Calculated properties

a-Ga₂O₃, Ga atom (bonded to 4 O at 1.81 to 1.90 Å), defect-free, melt-quenched sample 7 / r²SCAN (remark: such values missed their lab check; a learned potential made the glass) / ⁷¹Ga C_Q 15.5 MHz / EFG asymmetry parameter η 0.46
Ga-Zn-O in the amorphous phase (Ga:Zn at. ratio 2:1), Ga atom (bonded to 4 O; 2.46 Å from the defect) at interstitial H (charge +1; as a hydroxyl; nearest metals Ga at 2.4 Å, Ga at 2.5 Å, Zn at 2.5 Å, Ga at 2.6 Å and Ga at 3.4 Å) / r²SCAN (remark: such values missed their lab check; a learned potential made the glass; includes a lasting rearrangement of the glass) / ⁷¹Ga C_Q 8.1 MHz / EFG asymmetry parameter η 0.82
Ga-Zn-O in the amorphous phase (Ga:Zn at. ratio 5:1), Ga atom (bonded to 4 O; 2.88 Å from the defect) at an O vacancy (charge +2; the missing O was bonded to 3 Ga; nearest metals Ga at 2.3 Å, Ga at 2.3 Å, Ga at 2.9 Å, Ga at 3.0 Å and Zn at 3.3 Å) / HSE06 on r²SCAN geometries (remark: such values missed their lab check; a learned potential made the glass; includes a lasting rearrangement of the glass) / ⁷¹Ga C_Q -15.0 MHz
In-Ga-O in the amorphous phase (In:Ga at. ratio 1:5), Ga atom (bonded to 4 O; 3.41 Å from the defect) at an O vacancy holding one H (charge -1; as H on metal; the missing O was bonded to 1 In and 2 Ga; nearest metals Ga at 1.8 Å, In at 2.1 Å, Ga at 2.1 Å, Ga at 3.4 Å and Ga at 3.6 Å) / LAK on r²SCAN geometries (remark: such values missed their lab check; a learned potential made the glass; metals trap two of the electrons, and in HSE06 such forms are almost never as stable as charge +1) / ⁷¹Ga C_Q -21.5 MHz